Computed values

HSE06 run on monoclinic ZrO2 (P21/c), N on O's site next to Y on Zr's site, charge +1, spin 1/2, on the O site with 3 Zr at a mean 2.09 Å, about C1 symmetry, nucleus: Zr with 7 O at 2.07 to 2.32 Å, 3.19 Å from the atom with the most spin finished: e²qQ/h (⁹¹Zr) = -47.3 MHz, η = 0.17, spin density integrated over the atom's Voronoi cell = 0.007 electrons, spin-up minus spin-down s occupation in the atom's PAW sphere = 0.002 electrons, Np↑ − Np↓ in the atom's PAW sphere = 0.001 electrons, Nd↑ − Nd↓ in the atom's PAW sphere = 0.004 electrons
r2SCAN on HSE06 geometries run on ordered Hf0.5Zr0.5O2 (Pc), Pt dopant on a Hf site, polar orthorhombic phase, Hf and Zr in alternate (001) planes, charge -3, spin 1/2, about C1 symmetry, nucleus: Zr with 7 O at 2.07 to 2.32 Å, 3.9 Å from the atom with the most spin (remark: not checked against measurements; this charge is never the stable one; the sign means little, as η is near 1) finished: e²qQ/h (⁹¹Zr) = 23.4 MHz